First-principles data

| Crystal | System | Theory | Remark | Initial-state contribution to the O 1s binding energy shift from the average over O atoms in the defect-free film [eV] | O 1s binding energy shift without final-state effects, relative to the same atom in the absence of the defect [eV] |
|---|---|---|---|---|---|
| amorphous phase of In-Ga-Zn-O with 2:3:1 cation stoichiometry | O atom (bonded to 3 Ga; 2.45 Å from the defect) at interstitial H (charge +1; as a hydroxyl; nearest metals Ga at 2.4 Å, Ga at 2.7 Å, In at 2.7 Å, Zn at 2.8 Å and Ga at 2.9 Å) | r2SCAN | not checked against measurements; a learned potential made the glass; without the cell's charged background, about 0.2 eV higher per unit of positive charge; with the core hole its sign may differ | -0.56 | 0.16 |
| amorphous InGaZnO4 | O atom (of a hydroxyl; neighbours Ga at 1.90 Å (which has 4 O), In at 2.32 Å (6 O); H at 0.982 Å; 0.98 Å from the defect) at interstitial H (charge -1; as a hydroxyl; nearest metals Ga at 2.4 Å, Zn at 2.6 Å, In at 2.8 Å, Ga at 3.1 Å and Zn at 3.3 Å) | r2SCAN | not checked against measurements; a learned potential made the glass; metals trap two of the electrons, and in HSE06 such forms are almost never as stable as charge +1; includes a lasting rearrangement of the glass; without the cell's charged background, about 0.2 eV higher per unit of positive charge; with the core hole its sign may differ | 0.59 | 0.35 |
| amorphous In2O3 | O atom (bonded to 3 In; 2.93 Å from the defect) at an O vacancy holding one H (charge +1; as H on metal; the missing O was bonded to 4 In; nearest metals In at 2.2 Å, In at 2.2 Å, In at 2.4 Å, In at 2.6 Å and In at 3.6 Å) | r2SCAN | not checked against measurements; a learned potential made the glass; includes a lasting rearrangement of the glass; without the cell's charged background, about 0.2 eV higher per unit of positive charge; with the core hole its sign may differ | -0.03 | 0.16 |
| amorphous In-Ga-Zn oxide (In:Ga:Zn = 1:3:2) | O atom (bonded to 3 Zn; to 1 Ga and 3 Zn without the defect; 2.33 Å from the defect) at an O vacancy (charge +2; the missing O was bonded to 1 Ga and 2 Zn; nearest metals Zn at 2.4 Å, Zn at 2.6 Å, Ga at 2.8 Å, Ga at 3.4 Å and Ga at 3.4 Å) | r2SCAN | not checked against measurements; a learned potential made the glass; without the cell's charged background, about 0.2 eV higher per unit of positive charge; with the core hole its sign may differ | -0.53 | -0.11 |